Simulation summary

compound & space group & method & remark & effective mass of electrons [mₑ] \\
\hline
Sn2Ge2STeSe2 & Pm & r2SCAN & - & 0.25 \\
InTlF$_2$ & Imma, no. 74 & LMBJ & - & 0.38 \\
LuKTe$_2$ & R-3m, no. 166 & r2SCAN & - & 0.46 \\
CoAgCuBr$_4$ & I-4, no. 82 & BEEF-vdW & doubtful & 4.68 \\